DFT results

According to HSE06 with spin-orbit coupling, AgZn2GaTe4 in I-42m has a difference between the direct and fundamental band gaps (HSE06+SOC) of 0.00 eV and a HSE06 band gap reduction due to spin-orbit coupling of 0.27 eV.

At the r²SCAN+rVV10 level, Li4Zn2GaSbS8 in P1 shows a magnetic moment of 0.0 μ_B/atom.

At the LDA level, monoclinic lanthanum tungsten nitride LaWN3 in C2/c shows a volume per atom of 16 A^3/atom.

At the r²SCAN+rVV10, against HSE06's band edges level, interstitial H in GaAl5Sb2As4 in P-4m2 shows a donor ionisation energy (EC − ED) of 1.03 eV, an acceptor ionization energy of 0.38 eV, an energy separation between the deepest defect level and the nearest band edge of 0.38 eV and an E_f(H_i⁺, EF = E_VBM) of 1.46 eV.